Relaxed structures from a DFT study of Ge on Hf's site near the interface of amorphous HfO2 on amorphous InGaZn4O7

They can include metastable forms and reference structures, such as a clean host or a free molecule. Learned potentials proposed many of the starting structures, and made any amorphous part.

A periodic cell (Ga11GeHf39In11O157Zn44), relaxed in r2SCAN:
263
Lattice="11 0 0 0 11 0 0 0 26.5684" pbc="T T T"
O 4.383 8.611 0.138
O 10.949 7.107 0.55
O 2.95 6.47 0.667
In 1.469 2.502 0.857
O 6.766 8.954 0.919
O 9.713 9.481 0.88
Zn 7.342 7.094 1.118
Zn 0.143 10.776 1.06
O 6.175 5.535 1.32
Zn 5.9 1.784 1.445
O 1.869 9.957 1.426
O 1.294 4.466 1.475
Zn 2.865 8.354 1.466
O 5.176 10.969 1.524
In 7.986 10.488 1.603
O 10.852 1.559 2.029
Zn 4.424 5.991 1.976
Zn 3.325 0.043 2.14
Zn 10.149 7.905 2.181
O 7.791 1.423 2.321
O 2.626 1.838 2.478
Zn 5.541 9.119 2.52
O 5.384 3.239 2.577
O 8.893 4.103 2.683
Zn 6.919 4.349 2.705
Ga 9.292 2.339 2.791
O 8.415 7.233 2.784
O 4.239 7.78 2.876
Zn 1.468 5.156 3.224
O 3.449 5.399 3.614
O 0.107 6.483 3.638
O 7.048 9.932 3.585
Zn 0.982 1.816 3.717
In 3.734 3.192 3.752
O 10.259 9.155 3.902
O 3.992 10.55 3.988
In 9.032 5.696 4.126
Zn 5.788 0.217 4.377
O 1.715 3.506 4.434
O 9.956 1.846 4.524
Zn 8.216 8.705 4.52
O 7.083 4.85 4.632
Ga 3.622 7.023 4.606
O 2.189 8.328 4.563
Zn 10.148 10.911 4.747
Ga 0.399 7.93 4.751
O 5.037 2.033 5.029
O 1.269 0.263 5.068
Ga 2.747 10.008 5.159
Zn 6.382 3.324 5.487
O 8.257 7.167 5.678
O 5.051 7.348 5.716
Zn 1.04 4.675 5.913
O 10.039 4.933 5.857
Zn 9.564 3.038 6.116
Zn 6.519 6.106 6.106
O 8.879 10.311 6.096
O 2.385 6.07 6.263
O 6.014 10.809 6.37
O 0.074 7.877 6.548
Ga 1.183 1.328 6.618
O 7.772 2.378 6.733
Zn 4.699 1.273 6.774
Zn 5.375 8.95 6.753
Ga 7.697 0.454 6.935
O 0.478 2.982 6.903
O 5.338 4.461 6.883
O 3.318 9.45 6.863
O 2.861 1.086 7.331
In 9.452 6.542 7.33
Zn 10.25 9.519 7.381
Zn 3.705 5.274 7.476
Zn 2.001 7.645 7.513
O 0.013 0.329 7.636
O 7.606 5.497 7.983
In 6.565 3.623 8.434
O 6.352 8.32 8.366
Ga 2.671 10.433 8.433
O 5.222 1.979 8.521
O 7.678 0.242 8.746
Zn 0.625 3.83 8.705
O 10.642 5.494 8.723
O 9.41 8.341 8.749
O 1.382 9.104 8.701
O 2.591 4.124 8.875
O 3.494 6.901 8.858
Zn 3.305 2.331 9.201
Ga 0.187 0.896 9.394
Zn 4.644 8.371 9.473
In 6.735 6.444 9.622
O 4.156 10.243 9.604
Zn 5.71 0.503 9.677
O 2.003 0.767 9.718
O 10.578 2.561 9.755
In 7.753 9.329 9.803
O 5.34 4.873 10.034
In 10.995 8.887 10.307
O 10.06 10.817 10.319
Zn 8.284 1.342 10.39
O 7.341 3.088 10.428
In 3.287 5.485 10.425
Ga 10.282 5.834 10.465
O 8.433 6.062 10.899
O 6.076 7.995 10.878
O 4.03 2.095 11.047
O 0.574 7.005 11.016
O 6.936 10.962 11.108
Zn 5.538 3.328 11.375
O 8.975 8.805 11.519
In 3.114 0.05 11.552
Zn 8.423 4.203 11.644
Zn 10.819 2.555 11.729
O 1.571 9.622 11.722
O 10.431 4.475 11.753
O 2.289 4.614 12.079
O 3.782 6.83 12.131
Zn 2.13 7.869 12.068
Zn 9.44 10.604 12.197
O 9.103 1.592 12.277
O 1.197 1.466 12.443
Zn 2.693 2.704 12.446
Zn 8.314 7.319 12.549
O 4.634 9.773 12.538
Ga 5.178 7.995 12.575
Zn 6.31 10.795 12.925
Zn 0.609 5.423 13.046
O 5.123 4.014 13.193
O 3.752 0.996 13.494
O 6.541 7.034 13.453
O 8.199 4.097 13.586
Zn 3.515 5.209 13.572
O 1.406 7.158 13.715
Zn 0.917 0.169 13.85
O 6.516 1.624 13.781
Ga 8.258 2.252 13.822
O 9.623 6.603 13.876
O 10.224 10.02 13.857
Zn 6.49 5.072 14.034
Zn 10.76 8.163 14.234
O 7.143 9.605 14.286
O 2.838 3.257 14.421
Zn 4.052 10.327 14.575
Hf 4.799 2.269 14.681
O 0.118 4.154 14.727
O 4.513 8.32 14.725
O 2.091 9.921 14.912
O 9.208 1.463 15.165
Ge 1.347 3.001 15.333
Hf 2.55 7.822 15.339
Hf 9.353 5.224 15.354
O 3.127 5.88 15.392
Hf 8.74 10.338 15.356
O 0.955 1.314 15.539
Hf 6.538 7.876 15.519
O 7.34 5.926 15.641
O 5.151 3.859 15.999
O 4.783 0.758 16.058
O 0.637 7.902 16.081
O 8.495 8.38 16.122
O 8.242 3.762 16.226
O 10.34 10.063 16.543
O 7.568 0.403 16.629
O 1.903 3.562 16.918
Hf 1.344 10.387 16.886
O 5.309 6.532 16.992
O 5.891 9.096 17.029
Hf 3.532 4.873 17.114
O 9.837 6.045 17.114
O 2.888 8.846 17.141
Hf 8.767 2.054 17.188
Hf 6.653 4.699 17.372
Hf 10.155 8.061 17.431
Hf 5.841 0.094 17.689
O 1.961 0.842 18.033
O 10.26 3.543 18.063
Hf 4.465 7.978 18.168
O 10.149 1.037 18.32
O 7.255 2.823 18.294
O 3.01 6.325 18.402
O 4.923 4.287 18.511
Hf 0.889 2.396 18.588
O 0.452 9.384 18.568
O 7.687 5.827 18.724
O 8.82 8.675 18.927
O 4.677 9.919 18.957
O 7.432 0.254 19.083
O 5.085 1.521 19.231
Hf 9.567 5.151 19.198
O 2.282 3.829 19.348
O 0.269 6.842 19.31
Hf 9.308 10.634 19.596
O 5.619 7.464 19.817
Hf 4.177 3.259 20.098
Hf 1.805 5.691 20.166
Hf 7.18 2.002 20.317
Hf 7.657 7.725 20.295
O 8.635 3.648 20.357
Hf 1.055 8.803 20.37
O 0.585 2.01 20.542
O 2.369 10.353 20.565
Hf 4.34 10.991 20.577
O 2.683 7.599 20.738
O 10.915 4.695 20.76
O 8.947 1.137 20.869
O 8.948 6.418 20.947
O 10.845 10.348 21.039
O 5.887 3.427 21.127
O 3.321 1.692 21.196
O 3.6 5.061 21.225
O 8.322 9.526 21.29
O 6.133 0.548 21.465
Hf 9.959 2.763 21.603
Hf 4.684 7.35 21.67
Hf 1.567 0.746 21.865
O 4.694 9.442 21.882
O 10.947 7.978 22.049
O 6.694 7.987 22.161
O 1.389 5.909 22.339
Hf 10.184 5.923 22.509
O 7.876 2.559 22.676
O 5.762 5.881 22.656
Hf 6.572 10.044 22.724
Hf 9.891 9.863 22.865
O 10.82 1.155 22.96
O 1.73 3.228 22.951
Hf 6.537 4.064 22.996
O 1.578 9.74 23.008
O 10.298 3.955 23.225
Hf 2.948 4.659 23.162
O 3.585 7.276 23.377
Hf 1.559 7.715 23.426
O 8.273 5.483 23.463
O 4.62 3.474 23.643
O 8.276 10.881 23.561
O 2.36 0.979 23.801
O 8.849 8.245 23.768
Hf 7.098 7.08 24.102
O 5.724 0.59 24.245
Hf 0.53 2.469 24.502
O 10.973 6.735 24.467
O 6.059 8.892 24.51
Hf 7.755 1.49 24.677
O 10.753 9.695 24.765
Hf 4.059 1.874 24.87
Zn 9.13 4.135 24.921
O 2.466 5.656 24.872
O 7.176 3.564 24.989
Hf 1.828 10.425 25.029
O 9.539 2.091 25.123
O 5.596 6.108 25.262
O 2.141 8.402 25.26
Hf 3.904 7.151 25.484
O 2.391 2.91 25.589
Hf 9.852 8.094 25.649
O 10.977 4.107 25.748
O 3.659 0.02 25.777
O 8.184 7.008 25.912
O 0.808 0.885 26.062
Hf 5.557 10.175 26.08
O 7.297 0.369 26.325
Zn 5.904 4.39 26.282
O 5.107 2.59 26.39
Hf 1.094 5.636 26.414

A periodic cell (Ga11GeHf39In11O157Zn44, charge -1, net moment 1 μB), relaxed in r2SCAN:
263
Lattice="11 0 0 0 11 0 0 0 26.5684" pbc="T T T"
O 4.388 8.609 0.118
O 10.946 7.105 0.541
O 2.953 6.464 0.658
In 1.469 2.506 0.861
O 6.761 8.956 0.92
O 9.713 9.478 0.871
Zn 7.341 7.097 1.118
Zn 0.133 10.784 1.064
O 6.174 5.538 1.307
O 1.886 9.968 1.327
Zn 5.893 1.787 1.456
O 1.288 4.471 1.469
Zn 2.877 8.358 1.466
O 5.177 10.97 1.51
In 7.988 10.484 1.611
O 10.846 1.562 2.019
Zn 4.426 5.984 1.981
Zn 3.323 0.045 2.126
Zn 10.147 7.901 2.183
O 7.786 1.429 2.304
O 2.623 1.834 2.475
Zn 5.541 9.119 2.537
O 5.364 3.256 2.555
O 8.887 4.109 2.668
Zn 6.911 4.351 2.703
Ga 9.284 2.345 2.787
O 8.411 7.234 2.773
O 4.233 7.779 2.864
Zn 1.459 5.161 3.223
O 3.443 5.399 3.603
O 0.101 6.497 3.621
O 7.048 9.939 3.583
Zn 0.974 1.821 3.718
In 3.73 3.195 3.761
O 10.259 9.164 3.888
O 3.992 10.544 3.969
In 9.026 5.701 4.121
Zn 5.785 0.227 4.378
O 1.703 3.514 4.421
O 9.95 1.852 4.515
O 2.186 8.337 4.535
Zn 8.219 8.727 4.542
O 7.077 4.856 4.621
Ga 3.606 7.012 4.616
Ga 0.398 7.939 4.743
Zn 10.15 10.917 4.747
O 5.042 2.037 5.02
O 1.269 0.266 5.06
Ga 2.749 10.009 5.152
Zn 6.391 3.328 5.495
O 8.261 7.172 5.671
O 5.06 7.357 5.689
O 10.045 4.941 5.848
Zn 1.044 4.683 5.907
Zn 9.568 3.045 6.116
Zn 6.519 6.11 6.106
O 8.88 10.3 6.089
O 2.403 6.082 6.235
O 6.012 10.812 6.366
O 0.087 7.883 6.543
Ga 1.187 1.333 6.614
O 7.778 2.376 6.727
Zn 5.377 8.95 6.74
Zn 4.704 1.288 6.774
Ga 7.7 0.453 6.926
O 0.483 2.989 6.898
O 5.341 4.465 6.882
O 3.311 9.441 6.856
O 2.865 1.079 7.324
In 9.458 6.547 7.326
Zn 10.261 9.523 7.382
Zn 3.703 5.271 7.473
Zn 2.008 7.657 7.509
O 0.011 0.338 7.631
O 7.619 5.498 7.97
In 6.58 3.618 8.43
O 6.355 8.321 8.352
Ga 2.676 10.438 8.43
O 5.219 1.982 8.528
O 7.679 0.242 8.741
Zn 0.625 3.834 8.701
O 10.658 5.508 8.725
O 1.385 9.114 8.711
O 3.485 6.905 8.847
O 9.424 8.347 8.752
O 2.591 4.127 8.872
Zn 3.311 2.338 9.205
Ga 0.19 0.905 9.389
Zn 4.648 8.37 9.448
In 6.737 6.44 9.609
O 4.158 10.243 9.608
Zn 5.725 0.493 9.661
O 2.006 0.775 9.719
O 10.573 2.568 9.755
In 7.758 9.326 9.794
O 5.338 4.879 10.046
In -0.001 8.897 10.315
O 10.066 10.829 10.324
Zn 8.289 1.35 10.382
O 7.343 3.092 10.442
In 3.285 5.491 10.421
Ga 10.286 5.842 10.464
O 8.437 6.07 10.903
O 6.079 8.002 10.863
O 0.573 7.014 11.04
O 4.023 2.105 11.062
O 6.946 10.967 11.109
Zn 5.536 3.334 11.374
In 3.127 0.057 11.547
O 8.978 8.813 11.524
Zn 8.426 4.211 11.644
Zn 10.817 2.562 11.727
O 10.432 4.484 11.758
O 1.572 9.64 11.753
O 2.287 4.629 12.092
O 3.784 6.836 12.147
Zn 2.136 7.88 12.075
Zn 9.427 10.613 12.195
O 9.104 1.598 12.286
Zn 2.687 2.718 12.444
O 1.194 1.482 12.455
Zn 8.319 7.321 12.543
Ga 5.191 7.998 12.544
O 4.639 9.771 12.554
Zn 6.314 10.804 12.921
Zn 0.615 5.436 13.039
O 5.126 4.017 13.209
O 3.757 0.994 13.507
O 6.54 7.049 13.454
O 8.208 4.109 13.598
Zn 3.521 5.219 13.576
O 1.406 7.17 13.728
Zn 0.929 0.156 13.83
O 6.521 1.628 13.796
Ga 8.261 2.262 13.823
O 9.62 6.614 13.887
O 10.219 10.03 13.86
Zn 6.496 5.085 14.024
Zn 10.76 8.175 14.23
O 7.133 9.616 14.297
O 2.837 3.258 14.427
Zn 4.057 10.326 14.578
Hf 4.799 2.272 14.684
O 0.115 4.155 14.737
O 4.507 8.329 14.767
O 2.093 9.926 14.923
O 9.206 1.478 15.175
Ge 1.344 2.995 15.33
Hf 9.353 5.226 15.352
O 3.123 5.882 15.405
Hf 2.549 7.827 15.351
Hf 8.735 10.353 15.351
O 0.955 1.307 15.538
Hf 6.531 7.885 15.518
O 7.335 5.934 15.642
O 5.143 3.859 16.018
O 4.784 0.768 16.073
O 0.633 7.927 16.091
O 8.49 8.392 16.12
O 8.239 3.774 16.241
O 10.325 10.078 16.547
O 7.563 0.414 16.629
O 1.901 3.556 16.918
Hf 1.332 10.394 16.882
O 5.311 6.535 17.001
O 5.895 9.1 17.041
Hf 3.529 4.866 17.117
O 9.836 6.055 17.116
Hf 8.762 2.06 17.193
O 2.874 8.851 17.164
Hf 6.65 4.711 17.374
Hf 10.139 8.074 17.424
Hf 5.842 0.098 17.692
O 1.958 0.841 18.036
O 10.264 3.552 18.064
Hf 4.463 7.982 18.17
O 10.151 1.049 18.322
O 7.253 2.832 18.303
O 3.009 6.324 18.404
O 4.925 4.296 18.523
Hf 0.891 2.398 18.587
O 0.418 9.406 18.579
O 7.688 5.838 18.732
O 8.807 8.679 18.923
O 4.679 9.921 18.963
O 7.444 0.263 19.08
O 5.084 1.523 19.234
Hf 9.572 5.156 19.197
O 2.289 3.829 19.344
O 0.28 6.855 19.318
Hf 9.32 10.634 19.594
O 5.618 7.466 19.816
Hf 4.182 3.259 20.1
Hf 1.812 5.694 20.163
Hf 7.189 2.005 20.322
Hf 7.658 7.722 20.291
O 8.642 3.653 20.358
Hf 1.054 8.801 20.364
O 0.596 2.009 20.543
O 2.372 10.351 20.568
Hf 4.342 10.992 20.582
O 2.691 7.603 20.735
O 10.924 4.696 20.752
O 8.958 1.14 20.866
O 8.957 6.424 20.946
O 10.853 10.35 21.044
O 5.891 3.429 21.128
O 3.326 1.691 21.206
O 3.603 5.061 21.224
O 8.331 9.528 21.287
O 6.141 0.547 21.461
Hf 9.97 2.766 21.599
Hf 4.688 7.354 21.669
Hf 1.571 0.741 21.874
O 4.699 9.445 21.886
O 10.955 7.984 22.045
O 6.698 7.99 22.155
O 1.394 5.911 22.335
Hf 10.19 5.927 22.51
O 5.77 5.883 22.643
O 7.878 2.562 22.668
Hf 6.583 10.046 22.721
O 1.733 3.226 22.95
Hf 9.897 9.865 22.866
O 10.822 1.159 22.956
Hf 6.542 4.068 22.996
O 1.59 9.743 23.021
O 10.302 3.961 23.218
Hf 2.949 4.658 23.159
O 3.59 7.276 23.376
Hf 1.564 7.719 23.426
O 8.277 5.486 23.459
O 4.624 3.477 23.639
O 8.285 10.887 23.554
O 2.348 0.98 23.815
O 8.854 8.246 23.761
Hf 7.102 7.083 24.098
O 5.734 0.594 24.235
Hf 0.538 2.461 24.505
O 10.972 6.737 24.457
O 6.077 8.898 24.503
Hf 7.756 1.489 24.678
O 10.755 9.697 24.765
Hf 4.064 1.875 24.865
Zn 9.138 4.133 24.916
O 2.465 5.651 24.864
O 7.185 3.566 24.985
O 9.543 2.094 25.115
Hf 1.835 10.419 25.059
O 5.6 6.103 25.247
O 2.137 8.389 25.262
Hf 3.905 7.141 25.484
O 2.401 2.91 25.593
Hf 9.853 8.097 25.65
O 10.985 4.107 25.738
O 3.675 0.021 25.764
O 8.181 7.015 25.906
O 0.804 0.893 26.057
Hf 5.569 10.173 26.08
O 7.316 0.354 26.313
Zn 5.912 4.386 26.284
O 5.125 2.58 26.377
Hf 1.097 5.638 26.412

A periodic cell (Ga11GeHf39In11O157Zn44), relaxed in r2SCAN:
263
Lattice="11 0 0 0 11 0 0 0 26.5684" pbc="T T T"
O 4.384 8.611 0.124
O 10.942 7.11 0.54
O 2.949 6.472 0.65
In 1.462 2.505 0.849
O 6.768 8.966 0.908
O 9.713 9.488 0.868
Zn 7.337 7.106 1.108
Zn 0.153 10.777 1.052
O 6.172 5.544 1.313
Zn 5.893 1.792 1.425
Zn 2.861 8.364 1.44
O 1.279 4.472 1.472
O 1.86 9.96 1.485
O 5.162 10.976 1.514
In 7.986 10.509 1.576
O 10.852 1.566 2.028
Zn 4.42 6.012 1.962
Zn 3.322 0.057 2.157
Zn 10.162 7.917 2.174
O 7.795 1.439 2.306
O 2.619 1.856 2.482
Zn 5.537 9.143 2.501
O 5.392 3.237 2.583
O 8.893 4.12 2.688
Zn 6.916 4.364 2.702
Ga 9.293 2.355 2.78
O 8.419 7.251 2.782
O 4.239 7.801 2.869
Zn 1.463 5.171 3.22
O 3.446 5.421 3.61
O 0.11 6.508 3.649
O 7.045 9.954 3.578
Zn 0.98 1.838 3.723
In 3.731 3.212 3.745
O 10.257 9.173 3.909
O 3.99 10.579 4.009
In 9.038 5.71 4.129
Zn 5.789 0.233 4.387
O 1.713 3.526 4.447
O 9.956 1.874 4.521
Zn 8.207 8.688 4.457
O 7.081 4.881 4.63
Ga 3.629 7.051 4.595
O 2.192 8.351 4.58
Zn 10.14 10.935 4.726
Ga 0.402 7.954 4.767
O 5.026 2.06 5.041
O 1.27 0.297 5.101
Ga 2.741 10.032 5.173
Zn 6.367 3.36 5.487
O 8.272 7.196 5.678
O 5.052 7.383 5.714
Zn 1.045 4.69 5.93
O 10.045 4.961 5.869
Zn 9.562 3.067 6.112
Zn 6.525 6.141 6.109
O 8.896 10.385 6.11
O 2.377 6.09 6.279
O 6.011 10.845 6.387
O 0.088 7.933 6.574
Ga 1.178 1.353 6.652
O 7.769 2.419 6.74
Zn 4.677 1.305 6.779
Zn 5.37 8.981 6.759
Ga 7.694 0.5 6.941
O 0.459 3 6.941
O 5.346 4.499 6.889
O 3.308 9.497 6.885
In 9.465 6.573 7.34
O 2.851 1.133 7.405
Zn 10.209 9.567 7.379
Zn 3.707 5.299 7.487
Zn 1.998 7.667 7.545
O 0.079 0.32 7.716
O 7.62 5.53 7.985
In 6.575 3.654 8.434
O 6.353 8.345 8.365
O 5.228 2.014 8.521
Ga 2.674 10.465 8.468
Zn 0.639 3.877 8.742
O 7.705 0.267 8.754
O 10.666 5.551 8.75
O 9.412 8.386 8.758
O 1.455 9.102 8.814
O 2.604 4.153 8.895
O 3.502 6.909 8.851
Zn 3.316 2.364 9.228
Ga 0.23 0.93 9.459
Zn 4.647 8.362 9.475
Zn 5.762 0.526 9.619
In 6.743 6.458 9.633
O 4.199 10.256 9.599
O 2.038 0.779 9.833
In 7.731 9.334 9.816
O 10.684 2.6 9.865
O 5.347 4.893 10.045
In 10.973 8.94 10.319
Zn 8.273 1.351 10.432
O 7.36 3.114 10.423
O 10.095 10.862 10.383
In 3.289 5.524 10.452
Ga 10.301 5.91 10.493
O 8.442 6.105 10.901
O 6.064 7.996 10.882
O 0.585 7.101 11.044
O 4.048 2.115 11.067
O 6.919 10.969 11.098
Zn 5.558 3.355 11.384
O 8.96 8.825 11.519
In 3.315 10.995 11.534
Zn 8.428 4.249 11.642
Zn 10.77 2.629 11.84
O 10.43 4.556 11.762
O 1.58 9.8 11.919
O 2.302 4.606 12.085
O 3.728 6.896 12.103
Zn 2.08 7.966 12.166
Zn 9.416 10.601 12.246
O 9.077 1.576 12.293
Zn 2.705 2.675 12.434
Zn 8.331 7.34 12.584
Ga 5.179 7.955 12.606
O 4.707 9.75 12.58
Zn 6.377 10.771 12.944
O 1.008 1.897 13.078
Zn 0.624 5.384 13.108
O 5.126 4.012 13.197
O 6.559 7.003 13.444
O 3.685 0.946 13.471
O 8.201 4.069 13.569
Zn 3.493 5.155 13.608
Zn 1.005 10.988 13.739
O 6.498 1.609 13.769
O 1.407 7.114 13.76
Ga 8.245 2.233 13.855
O 9.609 6.571 13.908
O 10.226 9.957 13.866
Zn 6.504 5.054 14.014
Zn 10.754 8.106 14.306
O 7.181 9.565 14.261
O 2.881 3.221 14.435
Zn 4.064 10.268 14.594
Hf 4.772 2.232 14.678
O 0.078 4.082 14.69
O 4.519 8.236 14.708
O 2.136 9.799 14.908
Ge 1.265 2.754 15.063
O 9.216 1.436 15.178
Hf 9.353 5.152 15.357
O 3.127 5.797 15.425
Hf 2.569 7.744 15.409
Hf 8.745 10.308 15.36
Hf 6.537 7.82 15.54
O 0.975 1.089 15.571
O 7.336 5.87 15.624
O 4.748 0.696 16.025
O 5.098 3.776 16.024
O 0.647 7.868 16.129
O 8.476 8.339 16.133
O 8.195 3.705 16.208
O 7.515 0.392 16.571
O 10.312 9.991 16.555
O 1.776 3.369 16.75
Hf 1.328 10.356 16.852
O 5.396 6.567 16.989
O 5.864 9.094 17.002
Hf 3.383 4.652 17.091
O 9.829 6 17.111
Hf 8.707 2.018 17.216
O 2.894 8.812 17.174
Hf 6.609 4.703 17.364
Hf 10.137 8.023 17.449
Hf 5.827 0.063 17.666
O 1.98 0.751 18.058
O 10.202 3.498 18.068
Hf 4.468 7.928 18.169
O 10.165 0.999 18.259
O 7.238 2.861 18.328
O 2.977 6.248 18.29
Hf 0.887 2.335 18.466
O 4.88 4.278 18.479
O 0.385 9.396 18.599
O 7.676 5.814 18.724
O 8.781 8.67 18.912
O 7.488 0.306 19.014
O 4.724 9.871 18.975
O 2.306 3.816 19.15
O 5.074 1.49 19.198
Hf 9.55 5.111 19.174
O 0.272 6.852 19.285
Hf 9.345 10.614 19.566
O 5.627 7.423 19.815
Hf 4.173 3.231 20.059
Hf 1.831 5.681 20.059
Hf 7.199 1.999 20.326
Hf 7.656 7.7 20.279
O 8.633 3.655 20.391
Hf 1.066 8.783 20.352
O 0.631 2.008 20.48
O 2.74 7.572 20.602
O 2.385 10.322 20.554
Hf 4.346 10.978 20.555
O 10.946 4.677 20.711
O 8.986 1.14 20.835
O 8.969 6.41 20.923
O 10.867 10.346 21.032
O 5.872 3.423 21.095
O 3.322 1.678 21.177
O 3.541 4.984 21.165
O 8.335 9.524 21.275
O 6.152 0.52 21.426
Hf 10.025 2.754 21.545
Hf 4.681 7.385 21.657
Hf 1.572 0.73 21.826
O 4.695 9.445 21.89
O 10.942 7.988 22.042
O 6.7 7.984 22.147
O 1.389 5.942 22.298
Hf 10.202 5.904 22.462
O 5.72 5.883 22.627
O 7.815 2.525 22.657
Hf 6.584 10.038 22.71
Hf 9.881 9.866 22.837
O 10.829 1.163 22.925
O 1.715 3.252 22.945
Hf 6.521 4.068 22.965
O 1.611 9.73 22.995
Hf 2.937 4.68 23.123
O 10.285 3.948 23.185
O 3.552 7.279 23.347
O 8.257 5.488 23.428
Hf 1.525 7.714 23.444
O 8.275 10.885 23.549
O 4.605 3.482 23.624
O 2.35 0.996 23.778
O 8.827 8.263 23.769
Hf 7.096 7.077 24.088
O 5.713 0.592 24.227
Hf 0.526 2.469 24.482
O 10.947 6.724 24.46
O 6.044 8.889 24.496
Hf 7.742 1.506 24.642
O 10.763 9.678 24.732
Hf 4.05 1.886 24.851
Zn 9.124 4.143 24.883
O 2.447 5.67 24.85
O 7.169 3.579 24.964
Hf 1.828 10.432 24.996
O 9.532 2.096 25.089
O 5.586 6.111 25.245
O 2.136 8.412 25.269
Hf 3.896 7.158 25.461
O 2.381 2.909 25.586
Hf 9.84 8.097 25.634
O 10.969 4.11 25.725
O 3.651 0.025 25.76
O 8.175 7.005 25.903
O 0.802 0.878 26.049
Hf 5.549 10.182 26.058
O 7.278 0.385 26.308
Zn 5.901 4.4 26.264
O 5.1 2.602 26.376
Hf 1.085 5.635 26.401
